Ir2Nb2V3Zr (space group C2, No. 5) by PET-MAD-S 1.6 (machine-learned potential) → aggregate shear-wave velocity VS 2.805 km/s, Debye temperature from elastic wave velocities 371.6 K
ZrNiAl-type LaPdSn, (10-10) surface, 6.6 Å slab by hybrid DFT (HSE06) (remark: doubtful) → electronic DOS in a window of about ±0.2 eV centered on the Fermi energy 0.558 states/eV per atom
Bi5Se8 (space group F-43m, No. 216) by DFT (r2SCAN) → ΔEf -0.32 eV/atom
Cu6La2Sr, (10-10) slab, thickness ≈ 13 Å, indexed as {11-20} in the underlying hexagonal cell by DFT (r2SCAN) → electronic DOS in a window of about ±0.2 eV centered on the Fermi energy 0.722 states/eV per atom
Al3B2Fe4 (space group P4/mmm, No. 123), Sn_Al center (next to 2 Al, 4 B and 8 Fe), 1 out of 12 by hybrid DFT (HSE06) (remark: doubtful: it includes the strain energy of another functional's geometry) → ΔE_sub 3.85 eV
AuNi6Zn5 (space group P2/m, No. 10), (001) surface, 12.5 Å slab by BEEF-vdW (remark: doubtful: it includes the strain energy of another functional's geometry) → γ_surf 1.35 J/m2
V (space group Im-3m, No. 229), Pb_V center, 1 out of 54 by PET-MAD-S 1.6 (machine-learned potential) → ΔE_sub 0.40 eV
BrCuINa (space group P3m1, No. 156), (11-20) surface, 8.7 Å slab by DFT (r2SCAN) → electron affinity (EA) 2.28 eV
Ba3SSe2 (space group C2/c), Sb substituting for S, 1 in 6 by TM → total spin moment per cell 1 Bohr magnetons
Fe2Pd8Al (space group C2/m) by EAM (force field) (remark: without LO-TO splitting) → maximum zone-center phonon frequency (no LO-TO splitting) 283 cm^-1
Y6In5Ga (space group Cmmm) by DFT (r2SCAN) → electronic DOS in a window of about ±0.4 eV centered on the Fermi energy 0.532 states/eV per atom
KO (space group Cmce, No. 64), (110) surface, 9.6 Å slab by SCAN+rVV10 → VBM depth below vacuum 2.38 eV